First-principles data

crystal; space group; case; theory; remark; result
AuCrS2; R-3m; -; r2SCAN; without LO-TO splitting; highest phonon wavenumber at q = 0 (without LO–TO splitting) 425 1/cm
alpha-PbO2-type zinc(II) fluoride; -; holes; r2SCAN with spin–orbit coupling; -; "maximum S²σ/τ at 300 K 41 ×10¹⁰ W/(m K² s); maximum S²σ/τ at 600 K 52 ×10¹⁰ W/(m K² s); maximum S²σ/τ at 900 K 54 ×10¹⁰ W/(m K² s)"
Y₄Al₄O₁₁; Pm; holes; HSE06 with spin–orbit coupling; -; "300 K Seebeck coefficient when doped to 1e+18 carriers per cubic centimeter 513 μV/K; 300 K Seebeck coefficient when doped to 1e+19 carriers per cubic centimeter 318 μV/K; 300 K Seebeck coefficient when doped to 1e+20 carriers per cubic centimeter 144 μV/K; 300 K Seebeck coefficient when doped to 1e+21 carriers per cubic centimeter 34 μV/K"
ordered Cd₀.₁₂₅Zn₀.₈₇₅Se; F4̄3m; Zn 2p core level, reference: zinc, in space group 194; r2SCAN; -; "binding energy EB (E_VBM = 0) 1021.21 eV; shift in binding energy -0.59 eV; initial-state core-level shift -1.73 eV; relaxation contribution to the binding energy shift 1.14 eV"
Sr2GeO4; P21/c; -; r2SCAN; -; "electron polaron coupling constant α 2.47; e⁻ polaron binding energy 129 meV; polaron mass for electrons 0.67 m_e; effective LO phonon energy ħω_LO 50 meV"
IrGeP; Pmn2₁; -; HSE06 with spin–orbit coupling; -; "conductivity-to-relaxation-time ratio (undoped, a direction, 300 K) 0.00017 ×10¹⁸ per Ω m s; conductivity-to-relaxation-time ratio (undoped, a direction, 600 K) 0.041 ×10¹⁸ per Ω m s; conductivity-to-relaxation-time ratio (undoped, a direction, 900 K) 0.40 ×10¹⁸ per Ω m s; intrinsic b-axis conductivity normalised by the relaxation time τ at 300 K 0.00020 ×10¹⁸ per Ω m s; intrinsic b-axis conductivity normalised by the relaxation time τ at 600 K 0.050 ×10¹⁸ per Ω m s; intrinsic b-axis conductivity normalised by the relaxation time τ at 900 K 0.49 ×10¹⁸ per Ω m s"
Na₄ReN₃; Cc; -; r2SCAN; -; average volume per atom 16 A^3/atom
La₃Sc₅O₁₂; Ia3̄d; -; r2SCAN; -; E_f -3.8 eV atom⁻¹
Cd2SnSiP4; I-4; at 300 K; r2SCAN; -; "phonon thermal conductivity 12 W m-1 K-1; lattice thermal conductivity κl in the absence of isotopic disorder 12 W m-1 K-1; κ_lat (grain size 100 nm) 3.5 W m-1 K-1; phonon thermal diffusivity 7.7 mm²/s; volumetric heat capacity at constant volume 1.57 MJ/(m³ K); Cv-weighted anharmonic phonon linewidth as % of frequency 0.99"
ordered Mg₀.₅Hg₀.₅Te; P4̄m2; electrons; r2SCAN with spin–orbit coupling; -; "900 K Seebeck coefficient when doped to 1e+18 carriers per cubic centimeter -374 μV/K; 900 K Seebeck coefficient when doped to 1e+19 carriers per cubic centimeter -206 μV/K; 900 K Seebeck coefficient when doped to 1e+20 carriers per cubic centimeter -120 μV/K"
Sr₂ScTaS₆; P2₁/c; electrons; r2SCAN with spin–orbit coupling; The undoped crystal's own electrons and holes change the coefficient by 10 μV/K or more up to 10¹⁸ per cm³ at 900 K, and the second set's often at heavier doping and lower temperature too. Those values hang on the gap, and on giving electrons and holes the same relaxation time. r2SCAN usually makes a gap too narrow. HSE06 gives these bands a gap of 1.62 eV; "900 K Seebeck coefficient when doped to 1e+18 carriers per cubic centimeter -689 μV/K; 900 K Seebeck coefficient when doped to 1e+19 carriers per cubic centimeter -504 μV/K; 900 K Seebeck coefficient when doped to 1e+20 carriers per cubic centimeter -308 μV/K; 900 K Seebeck coefficient when doped to 1e+21 carriers per cubic centimeter -122 μV/K"
Ca₂GeSe₃; Immm; electrons; HSE06 with spin–orbit coupling; -; "maximum S²σ/τ at 300 K 23 ×10¹⁰ W/(m K² s); maximum S²σ/τ at 600 K 54 ×10¹⁰ W/(m K² s); maximum S²σ/τ at 900 K 93 ×10¹⁰ W/(m K² s)"